Calculated properties

binary-encounter-Bethe (BEB) theory on G0W0 levels//ωB97X-D3(BJ) predicts that gaseous SiCl(OH)2 (name: chlorodihydroxosilicon) (remark: not checked against measurements) has an electron-impact total ionization cross section (TICS) at 10 eV of 0.106 Å², an electron-impact total ionization cross section (TICS) at 12 eV of 0.294 Å², an electron-impact total ionization cross section (TICS) at 15 eV of 1.25 Å², an electron-impact total ionization cross section (TICS) at 20 eV of 3.40 Å², an electron-impact total ionization cross section (TICS) at 30 eV of 6.58 Å² and an electron-impact total ionization cross section (TICS) at 50 eV of 9.36 Å².
r2SCAN+rVV10 predicts that non-polar orthorhombic (Pbcn) Hf0.5Zr0.5O2 with Ti on 12.5% of the cation sites (clamped to the polar phase's (001) plane at 0% biaxial strain, in its own lowest orientation, one quasi-random Hf14Zr14Ti4O64 cell) has an effective number of nearest neighbors of Ti of 5.6, an average bond length lav of Ti of 1.976 Å, an effective number of nearest neighbors of Hf of 5.8, an average bond length lav of Hf of 2.090 Å, an effective number of nearest neighbors of Zr of 5.8 and an average bond length lav of Zr of 2.107 Å.
PBEsol on r2SCAN geometries predicts that Y diffusion by exchange with a vacancy in titanium silicide Ti₅Si₃ [P6₃/mcm, #193] (replacing titanium, with a titanium-site vacancy as its partner) (remark: the same calculation in r2SCAN missed its lab check; an upper bound) has an Ea for diffusion at constant cv of 2.74 eV.
r2SCAN + T-matrix and Boltzmann transport gives Au replacing In (Au_In) in zinc indium gallium oxide ZnInGaO₄ [R3m, #160] (ordered model, q = 0, defect density 1e20 cm⁻³, orientational average) (remark: this method missed its lab check; the real, disordered material conducts heat much less well; probably a little high, from the phonon mesh) a phonon thermal conductivity degradation (T = 300 K) of 15 % and a defect-induced thermal resistivity at 300 K of 7.4 m K/kW.
HSE06-D3(BJ)//r2SCAN+rVV10 predicts that the etch step (*Ge)2(*GeH)Ge(SH) + HCl(g) → (*Ge)2(*GeH)GeCl + H2S(g) (HCl replacing SH) on (2×1)-reconstructed Ge(100) surface with one SH/H pair on every dimer and all SH on the same side of the row (Ge site (starting bonds S 2.27, Ge 2.45, Ge 2.46, Ge 2.51 Å) whose 2.27 Å bond is broken, cell area 1.28 nm²) (remark: its k-points omit Γ, so the gap may be too wide) has a lowest unoccupied energy level of the slab relative to vacuum after the reaction step and removal of any gaseous product of -3.95 eV.
HSE06 on r2SCAN geometries predicts that an O atom (bonded to 4 In at 2.10 to 2.27 Å) in amorphous In-Ga mixed oxide with a molar In-to-Ga ratio of 3:1 (quenched structure 8, no defects) (remark: such values missed their lab check; a learned potential made the glass) has an oxygen-17 quadrupolar coupling C_Q of 2.20 MHz.
RPBE gives a single Ti adatom on TiN(111), with a full layer of NH in the places of the next N (remark: the same calculation in r2SCAN+rVV10 missed its lab check on barriers; it has partly or wholly broken a bond of the surface; an idealized termination) a hopping barrier along the easiest diffusion direction of 1.420 eV.
r²SCAN gives the La–vacancy complex (La_Zr–V_O) in m-ZrO₂ (q = -1, 3-fold coordinated O site, host O–Zr bond lengths 2.05–2.16 Å) (remark: such values missed their lab check) an initial-state shift in O 1s core-electron binding energy (ΔCEBE) from its perfect-crystal value, for a single atom 2.3 Å from the defect center of -0.43 eV, an initial-state shift in O 1s core-electron binding energy (ΔCEBE) from its perfect-crystal value, for a single atom 2.5 Å from the defect center of -0.51 eV, an initial-state shift in O 1s core-electron binding energy (ΔCEBE) from its perfect-crystal value, for a single atom 2.6 Å from the defect center of -0.33 eV, an initial-state O 1s core-level binding-energy shift relative to the perfect crystal (single atom 2.7 Å from the defect center, lower value of the 2 inequivalent sites at that distance) of -0.26 eV, an initial-state O 1s core-level binding energy shift relative to the pristine crystal for an atom 2.7 Å from the defect center (higher value of 2 inequivalent site types at that distance) of 0.09 eV and an average change in oxygen 1s binding energy from its perfect-crystal value for 2 atoms 3.1 Å from the defect center (initial-state approximation) of -0.05 eV.